{"formula": "clean (110) facet of W", "case": "reaction [C4H9S]* + MoO2Cl2 → Cl* + [C4H9S]MoO2Cl* at a full inhibitor layer of butanethiol (bound by BuSH → C4H9S* + ½ H2; 6.1 per nm²), surface cell area 1.48 nm², p = 10 Pa", "xc": "transition-state theory on optB88-vdW//r²SCAN+rVV10", "remark": "not checked against measurements; from a constrained structure, not a true saddle; the adsorbed precursor is ionized, so this holds only at about one per cell; the top may be a constrained point on the way into the layer; with estimated vibrations", "log10 of net reaction events per site per second at 250 °C, disregarding competing reactions": -19.1, "log10 of net reaction events per site per second at 400 °C, disregarding competing reactions": -15.0, "log10 of net reaction events per site per second at 550 °C, disregarding competing reactions": -12.3}
{"formula": "clean (110) facet of Mo", "case": "reaction [C12H28NSi]* + MoCl5 → Cl* + [C12H28NSi]MoCl4* at a full inhibitor layer of (dimethylamino)dimethyl(octyl)silane (bound by SiMe2(nOct)(NMe2) → SiC12H28N* + ½ H2; 2.6 per nm²), surface cell area 1.54 nm², p = 10 Pa", "xc": "transition-state theory on optB88-vdW//r²SCAN+rVV10", "remark": "not checked against measurements; each molecule is taken to wait as the bound ion; from a constrained structure, not a true saddle; the adsorbed precursor is ionized, so this holds only at about one per cell; the product can fall back, so it assumes a further step that takes 1 s; the top may be a constrained point on the way into the layer; with estimated vibrations", "log10 of net reaction events per site per second at 250 °C, disregarding competing reactions": -9.3, "log10 of net reaction events per site per second at 400 °C, disregarding competing reactions": -7.5, "log10 of net reaction events per site per second at 550 °C, disregarding competing reactions": -6.4}
{"formula": "TiN(111), with a full layer of O in the places of the next N, and H on one O in three, carrying the product of O-H* + Ru(acac)2(CO)2 → O-Ru(acac)(CO)2* + Hacac", "case": "H2 adsorbed, supercell area of 1.62 nm²", "xc": "r²SCAN+rVV10", "remark": "the precursor's own reaction is doubtful", "change in the cell's dipole moment on adsorption (positive if its positive end points outward) [e Å]": 0.03, "adsorption-induced work function change [eV]": -0.03, "ΔZPE for adsorption [eV]": 0.04, "harmonic-limit adsorption entropy at 250 °C, 1 bar [J/(mol K)]": -70}
{"formula": "hydroxylated m-HfO2(-111) (2.3 terminal OH/nm², 2.3 bridging OH/nm²)", "case": "reaction C3H9OSi* + H* → C3H10OSi at a full inhibitor layer of (dimethylamino)trimethylsilane (bound by SiMe3(NMe2) + H* → SiC3H9* + C2H7N; 3.1 per nm²), supercell area of 1.31 nm²", "xc": "transition-state theory on HSE06-D3(BJ)//r²SCAN+rVV10", "remark": "r2SCAN+rVV10 missed its lab check on layers' densities and losses; a lower path may exist; the loss may only thin the layer", "log10 of net reaction events per site per second at 150 °C, disregarding competing reactions": -4.6, "log10 of net reaction events per site per second at 250 °C, disregarding competing reactions": -0.1, "log10 of net reaction events per site per second at 350 °C, disregarding competing reactions": 3.0, "log10 of net reaction events per site per second at 450 °C, disregarding competing reactions": 5.1}
{"formula": "non-crystalline SiO2 with 4.1 surface OH groups per square nanometer", "case": "reaction O-H* + Ru(tmm)(CO)3 → O-Ru(CO)3(tmm·H)* (Ru(tmm)(CO)3 = tricarbonyl(trimethylenemethane)ruthenium) at a full inhibitor layer of phenol (bound by phenol + OH* → C6H5O* + H2O; 4.1 per nm²), less one molecule per cell,, supercell area of 1.45 nm²", "xc": "ωB97M-V//r²SCAN+rVV10", "remark": "not checked against measurements; one patch of a glass that a learned potential made; the slab has a lower form", "E(adsorbed products) − E(separated reactants) [eV]": 0.92}
{"formula": "Si0.5Ge0.5(100) with Si–Ge dimers each carrying OH on the Si and H on the Ge, the OH alternating sides along the row", "case": "reaction MoO2Cl2 → MoO2Cl* + Cl* (opening one of the surface's Si-Ge bonds), supercell area of 1.22 nm²", "xc": "HSE06-D3(BJ)//r²SCAN+rVV10", "remark": "r2SCAN+rVV10 missed its lab check on barriers; a lower, reacted state exists; one random arrangement of the alloy; other bonds change too", "surface reaction barrier starting from the adsorbed state [eV]": 0.88}
{"formula": "Mo native oxide, modeled as a-MoO3 with 4.1 OH/nm²", "case": "reaction [C5H5N]* + Ru(tmm)(CO)3 → [C5H5N]Ru(tmm)(CO)2* + CO (Ru(tmm)(CO)3 = tricarbonyl(trimethylenemethane)ruthenium) at a full inhibitor layer of pyridine (bound by pyridine → C5H4N* + H*; 2.0 per nm²), surface cell area 1.46 nm², p = 10 Pa", "xc": "transition-state theory on HSE06-D3(BJ)//r²SCAN+rVV10", "remark": "not checked against measurements; a structure isn't fully relaxed; from a constrained structure, not a true saddle; one patch of a glass that a learned potential made; with estimated vibrations", "log10 of the rate constant from the adsorbed state in s⁻¹ at 250 °C": -9.9}
{"formula": "amorphous WO3 with 4.1 OH per nm² (a model of tungsten's native oxide), carrying the product of O-H* + Ru(EtCp)(NC4H4) → O-Ru(EtCp)* + pyrrole", "case": "H2 adsorbed, 1.46 nm² cell", "xc": "transition-state theory on rev-vdW-DF2//r²SCAN+rVV10", "remark": "not checked against measurements; includes a rearrangement of the surface; one patch of a glass that a learned potential made; the reference surface relaxed to a lower form", "activation energy for molecular desorption from the Arrhenius equation at 250 °C [eV]": 0.32, "log10 of the molecular desorption rate constant in s⁻¹ at 150 °C": 11.5, "log10 of the molecular desorption rate constant in s⁻¹ at 250 °C": 12.2, "log10 of the molecular desorption rate constant in s⁻¹ at 350 °C": 12.7, "log10 of the molecular desorption rate constant in s⁻¹ at 450 °C": 13.0}